Calculated properties

- clean (100) surface of TiN, C atom (in C6H18N3Zr; bonded to 3 H and N; one of 6 alike) of the adsorbed product of the step Zr(NMe2)4 → Zr(NMe2)3* + NMe2*, at a coverage of 0.86/nm²: r2SCAN ΔSCF on r2SCAN+rVV10 geometries (remark: its lab check passed, but had no case like this; the program warned about the relaxation's electronic state; the product may have lower forms; the hole is probably overscreened in this small cell) core-level C 1s binding energy (from the Fermi level, calibrated to one measured line) 286.61 eV
- (110) surface of molybdenum with a 2×1 superstructure of oxygen in threefold hollows at half-monolayer coverage, C atom (bonded to 3 H and N; one of 2 alike) of intact adsorbed SiH3(NMe2), at a coverage of 0.89/nm²: PBEsol ΔSCF on r2SCAN+rVV10 geometries (remark: its lab check passed, but had no case like this; at best metastable, as a reacted form is lower; the hole is probably overscreened in this small cell) core-level C 1s binding energy (from the Fermi level, calibrated to one measured line) 285.67 eV